First-principles data

revPBE predicts that B₆CsH₆K (F4̄3m) (remark: doubtful: it includes the strain energy of another functional's geometry) has a ΔE_mix vs. Fm3̄m KB₃H₃ and Fm3̄m CsB₃H₃ of 6.382 meV per atom.